DFT results

Q: What does HSE06 hybrid DFT give for the (100) facet of La3Zn2Ga in Cmmm, #65 (5.2-Å-thick slab)?
A: The work function is 2.74 eV.

Q: What does HSE12s give for the (100) surface of ZrPdSn in Pnma (13.0 Å film)?
A: The work function is 4.37 eV.

Task: estimate the MS-B86bl result for the (100) facet of SrPdAgAs2 in P4/nmm, #129 (6.6-Å-thick slab).
Answer: work function 4.01 eV

Q: What does MS-PBEl give for the (110) facet of Mn2Au3Al in P4mm, #99 (9.5-Å-thick slab)?
A: The work function is 4.51 eV.